Crystal, Symmetry, System, Theory, Energy of formation [eV]
Y2Pt4Ge3Si, P-4m2, "neutral Si-on-Pt antisite (site 2 of 3), 30-atom cell, from the pure elements", PBEsol, 0.89